Mg2Al2S5 in P-3m1, at 600 K / r2SCAN+rVV10 / median free path (heat carriers) 13 nm / median speed (heat carriers) 3.3 km/s / median lifetime (heat carriers) 3.8 ps
tetragonal Bi2ZnSr in I4/mmm, no. 139, p-type carriers / HSE06+SOC / Seebeck coefficient at 900 K (doping 1e+18 per cm³) -43 μV/K / Seebeck coefficient at 900 K (doping 1e+19 per cm³) -42 μV/K / Seebeck coefficient at 900 K (doping 1e+20 per cm³) -31 μV/K / Seebeck coefficient at 900 K (doping 1e+21 per cm³) 38 μV/K
NaNbO2 in P63/mmc, at 300 K / r²SCAN / frequency below which heat is carried in 100 nm grains (50%) 173 cm-1 / frequency below which heat is carried in 100 nm grains (90%) 295 cm-1
monoclinic Sc2ZnF8 in C2/m, no. 12 / r²SCAN / highest polar longitudinal frequency 705 cm-1
orthorhombic MoBi2O6 in Pca2_1, no. 29, p-type carriers / r2SCAN+SOC / Seebeck coefficient at 300 K (doping 1e+18 per cm³) 629 μV/K / Seebeck coefficient at 300 K (doping 1e+19 per cm³) 431 μV/K / Seebeck coefficient at 300 K (doping 1e+20 per cm³) 238 μV/K / Seebeck coefficient at 300 K (doping 1e+21 per cm³) 92 μV/K
Ca2AgTaO6 in P21/m, holes / r2SCAN+SOC (remark: The undoped crystal's own electrons and holes change the coefficient by 10 μV/K or more up to 10¹⁸ per cm³ at 600 K and up to 10¹⁹ at 900 K, and the second set's often at heavier doping and lower temperature too. Those values, of which some even have their sign reversed, hang on the gap, and on giving electrons and holes the same relaxation time. r2SCAN usually makes a gap too narrow. HSE06 gives these bands a gap of 1.67 eV) / Seebeck coefficient at 900 K (doping 1e+18 per cm³) -38 μV/K / Seebeck coefficient at 900 K (doping 1e+19 per cm³) 360 μV/K / Seebeck coefficient at 900 K (doping 1e+20 per cm³) 422 μV/K / Seebeck coefficient at 900 K (doping 1e+21 per cm³) 229 μV/K
hexagonal MgK6O4 in P6_3mc, no. 186 / r²SCAN / static permittivity 8.6
scheelite-type MoBaO4, free carriers (electrons) / HSE06+SOC / Seebeck coefficient at 900 K (doping 1e+18 per cm³) -835 μV/K / Seebeck coefficient at 900 K (doping 1e+19 per cm³) -637 μV/K / Seebeck coefficient at 900 K (doping 1e+20 per cm³) -439 μV/K / Seebeck coefficient at 900 K (doping 1e+21 per cm³) -242 μV/K
monoclinic Mn3Zn2O8 in C2/m, no. 12, calculated at 600 K / r2SCAN+U / cubic forces at classical thermal displacements percent of harmonic 20 / four phonon percent of heat carrying phonons scattering 13 / tunnelling percent of conductivity 10
monoclinic Dy4B6O15 in C2/c, no. 15 / r²SCAN / mean phonon frequency (Dy) 134 cm-1 / mean phonon frequency (B) 845 cm-1 / mean phonon frequency (O) 549 cm-1
tetragonal Al2SeS2 in I4_1md, no. 109, calculated at 300 K / r2SCAN+rVV10 / frequency below which heat is carried in 100 nm grains (50%) 76 cm-1 / frequency below which heat is carried in 100 nm grains (90%) 239 cm-1
jervisite (ScNaSi2O6), calculated at 600 K / r²SCAN / lattice thermal conductivity (a) 2.3 W/(m K) / lattice thermal conductivity (b) 2.3 W/(m K) / lattice thermal conductivity (c) 4.0 W/(m K)